First-principles data

crystal	symmetry	case	theory	remark	CBM effective mass [m0]	experimental value
AlB7N8	Fmm2	-	GFN1-xTB (tight binding)	doubtful: it relaxed to a cell whose proportions differ from the given one's by over 8%	1.27	-
trigonal GeSi3C4	P3m1, trigonal	+1.5% uniaxial strain along [0001], other dimensions held	GFN1-xTB (tight binding)	-	0.61	-
rhombohedral Li3SI	R3, rhombohedral	-	r2SCAN+D4	-	0.35	-
rhombohedral NaYSeTe	R3m, rhombohedral	-	PBEsol	-	0.45	-
hexagonal SiSn	P63mc, hexagonal	-	MS2	-	0.14	-
tetragonal Na2TaNbO6	P4/mmm, tetragonal	-4.5% uniaxial strain along [100]	PBEsol	doubtful	0.38	-
ZnSnO2	P4mm	-	PBE+D3(BJ)	doubtful	0.32	-
K2NiF4-type Sr2MnO4	-	+2% uniaxial strain along [110], other dimensions held	PBEsol	doubtful	0.38	-
PbSi2N4	Cc	-	PBE	-	0.24	-
ScInO3	C2/m	-	vdW-DF-cx	-	0.41	-
In6Se5S	-	two-dimensional structure, +2% biaxial strain in its plane	PBE	-	0.18	-
ZrBr2	-	two-dimensional structure	PBEsol	doubtful	0.55	-
Mg5ZnO6	C2/m	+3% shear strain between [001] and [010]	PBE	-	0.33	-
orthorhombic W3MoTe8	Pmm2, orthorhombic	-1.5% biaxial strain in the (010) plane	PBE	doubtful	0.41	-
MgZn2O3	P3m1	-	WC	-	0.20	-
cubic CsTlCl3	Fm-3m, cubic	-1% biaxial strain in the (001) plane	r²SCAN	-	0.30	-
tetragonal Ba4Hf2ZrTiO12	I4mm, tetragonal	-	PBE	-	0.75	-
trigonal InAl4GaN6	P3m1, trigonal	+3% biaxial strain in the (10-10) plane, other dimensions held	LDA	-	0.27	-
rhombohedral SrAl2HfO6	R32, rhombohedral	at 4 GPa	PBEsol	-	0.68	-
monoclinic Mo4Se5S3	Cm, monoclinic	+1% uniaxial strain along [010], other dimensions held	GFN1-xTB (tight binding)	-	0.91	-
Ti2N2O	Cmc21	-	r²SCAN	-	0.91	-
monoclinic SiGe5N8	Pm, monoclinic	-	mBJ	-	0.33	-
Ga3AlO6	Cm	+1% biaxial strain in the (100) plane	PBE+SOC	-	0.25	-
monoclinic HfTiGe2O8	Pm, monoclinic	+2.4% uniaxial strain along [010]	GLLB-SC	doubtful	7.76	-
cubic CsCaH3	Pm-3m, cubic	-	PBEsol	-	0.44	-
tetragonal YNbO4	P-4m2, tetragonal	at 8 GPa	LDA	doubtful	0.53	-
rutile TiO2	-	at 3 GPa	PBEsol	doubtful	0.81	TiO2 (anatase, I41/amd) at ambient pressure: electron mass 1 m_e (smallest effective mass, slightly oxygen-deficient)
trigonal Ga5Al5C6N2	P3m1, trigonal	-	PBEsol	-	0.37	-
Sc3PO7	R3m	-	PBEsol+U	doubtful	5.14	-
tetragonal GaBP2	P-4m2, tetragonal	-	PBE	-	0.26	-
In2ScAlN4	Cm	+2% uniaxial strain along [100], other dimensions held	WC	-	0.18	-
LaYGa2O6	R32	at 10 GPa	LDA	-	0.53	-